Computed values

compound & space group & system & theory & remark & result \\
\hline
trigonal Al3InN2As2 & No. 156 & - & HSE06 & - & θD from the mean sound velocity 407.0 K \\
orthorhombic intermetallic Y2PtCuAl4 & No. 38 & - & r²SCAN & - & DOS near EF (about ±0.2 eV) 0.246 states/eV per atom \\
triclinic In2Ag2SeSTe2 & No. 1 & - & r²SCAN & - & me* 0.08 mₑ \\
tetragonal copper cadmium gallium selenide CuCd2GaSe4 & No. 121 & - & r²SCAN & - & ρ 5.560 g/cm3; average nearest-neighbour interatomic distance 2.490 Å; lattice constant a 5.834 Å; cell parameter along the c axis 11.83 Å; average distance from the Cd site to its 4 nearest neighbors 2.641 Å \\
ScRhS & F-43m & - & GGA-PBEsol & - & cell volume per atom 16.7 A^3/atom \\
FrOsF6 & R-3m & +2% biaxial strain in the (10-10) plane, other dimensions held & GGA-PBEsol & without LO-TO splitting & highest Γ-point phonon frequency 661 cm⁻¹ \\
rhombohedral intermetallic BaNiGa2 & No. 166 & fixed BaIrGa2 cell & GGA-PBEsol & - & phonon resistivity ρph perpendicular to c at T = 300 K 30.65 μΩ cm; phonon-limited electrical resistivity ρc at 300 K 106.2 μΩ cm; electron-phonon coupling strength λ 0.723; 300 K electron mean free path 3.788 nm \\
trigonal intermetallic Mo3Cu2Al3 & No. 156 & - & PET-OMat-S (machine-learned potential) & without LO-TO splitting & highest Γ-point phonon frequency 344 cm⁻¹ \\
Mg5S2Te3 & I-4m2 & - & HISS & - & computed minimum direct band gap 3.555 eV \\
TiNiIrSn & I-4m2 & on the lattice of TiIrRhSn & r2SCAN+rVV10 & doubtful: the average over energy may be far from the value at the Fermi level itself, and can even change the other way & DOS near EF (about ±0.2 eV) 0.264 states/eV per atom; average electron speed at the Fermi level 2.462 10⁵ m/s; spin polarisation of the electronic states near the Fermi level 39.25 % \\
Mg6Se5O & P31m & - & PET-OMAD-S+D3(BJ) (machine-learned potential) & - & θD from the mean sound velocity 260.9 K \\
black phosphorus (P) & - & under +3% shear between [100] and [001] & r2SCAN+D3(BJ) & - & minimum optical phonon frequency ω_min at the Γ point (imaginary modes negative) 133.8 cm⁻¹ \\